Simulation summary

formula & symmetry & method & result \\
\hline
C13H14CdCl2N2 & P2/c, monoclinic & r2SCAN+rVV10 & hole mass (along b) 0.89 m_e; hole mass (along a) 1.9 m_e \\
cesium copper plutonium iodide (Cs2CuPuI6) & C2/m, monoclinic & r2SCAN+rVV10 & hole mass (along c) 6.5 m_e; hole mass (along b) 14 m_e \\
sodium silver gallium sulfide (NaAgGa2S4) & I-4, tetragonal & DFT (r2SCAN) & hole mass (in the ab plane) 2.0 m_e; hole mass (along c) 9.5 m_e \\
C10H4N4S4 & P2_1/c, monoclinic & r2SCAN+rVV10 & hole mass (along b) 0.72 m_e; hole mass (at 17° from [101]) 0.91 m_e \\